First-principles data

Compound; Symmetry; System; Functional; Result; measured
Ba2ZnAsBi; P21/m, no. 11; under biaxial strain of -3% in the (010) plane; B1WC; calculated minimum direct band gap 0.891 eV; -
chalcopyrite CuGaS2; I-42d; -3% uniaxial strain along [110]; hybrid DFT (HSE06); calculated energy band gap 2.3 eV; unstrained CuGaS2 (chalcopyrite, I-42d): band gap = 2.44 eV
Sc4Bi2SeS; I-4m2, no. 119; at the lattice parameters of In4Bi2SeS; hybrid DFT (HSE06); calculated energy band gap 0.0 eV; -
Ti3NbRu3Co; P4mm, no. 99; -; MACE-MPA-0 (machine-learned potential); "stiffness matrix element C44 56.72 GPa; ν (Hill average) 0.354; polycrystalline longitudinal sound velocity 5.980 km s⁻¹; vt (polycrystal) 2.841 km s⁻¹; Debye characteristic temperature from elastic data 388.9 K"; -